SrCuSi2O6 (P4/m, #83) / r²SCAN / mass density 3.65 g/cc / formation energy ΔE_cp relative to the most competing phases 62 meV/atom / E_coh 5.84 eV atom⁻¹
BaPtSn3 (I4mm, #107) / GGA-PBE / magnetic moment 0.00 μB per atom
ScO(OH) (Cmc21) / r2SCAN+rVV10 / exfoliation energy normalised by in-plane area 51.3 meV/Å²
TlAgTe (Pnma, #62) / HSE / computed E_gap 1.08 eV
Ca2ScVO6 (P21/c) / r²SCAN / magnetic moment 0.00 μB per atom
Ni4BeB (I422, #97) / r²SCAN / heat of formation -0.28 eV atom⁻¹
RbAg2VS4 (Ama2, #40) / r2SCAN+rVV10 / mass density 3.93 g/cc / formation energy ΔE_cp relative to the most competing phases 10 meV/atom / E_coh 3.84 eV atom⁻¹
Nb2CN (R3m, #160) / r²SCAN / magnetic moment 0.00 μB per atom
PbFCl-type CaHCl (P4/nmm) / HSE / computed minimum vertical gap between the valence and conduction bands 5.03 eV / mass density 2.51 g/cc / formation energy ΔE_cp relative to the most competing phases -16 meV/atom; vs experimental value: density 2.45 g/cm³ (PbClF type, 298 K)
K2TcBr6 (Fm-3m, #225) / r2SCAN+rVV10 / computed minimum vertical gap between the valence and conduction bands 1.70 eV
Ir3S8 (R-3, #148) / r²SCAN / volume 16.7 Å³ per atom
KInTe2 (I4/mcm, #140) / HSE / computed minimum vertical gap between the valence and conduction bands 1.99 eV
BiPtBr (P213, #198) / r2SCAN+rVV10 / volume 25.4 Å³ per atom
La3SbTe3 (C2, #5) / r2SCAN+rVV10 / computed E_gap 0.76 eV
Pd3Te4 (R-3m, #166), species: Te / r2SCAN+rVV10 / energy change ΔE on giving off solid Te 0.30 eV atom⁻¹ / first-stage gravimetric tellurium release capacity 30.8 %
Fe8Sn (R-3, #148) / r²SCAN / maximum local magnetic moment 2.79 Bohr magnetons / μ_0M_s 2.14 T / absolute spin polarisation at the Fermi level 33 % / E(lowest non-FM order) − E(FM) 260 meV per magnetic atom